Computed values

At the r²SCAN level, L21 Co₂ZrAl shows a compression modulus of 150 GPa.
According to r²SCAN, LuRh3B (Pm-3m) has a compression modulus of 204 GPa.
According to r2SCAN+rVV10, ZrRhCu2 (I4/mmm) has a compression modulus of 177 GPa.
At the r²SCAN level, Pb₂TeO₅ (#15) shows a compression modulus of 80 GPa.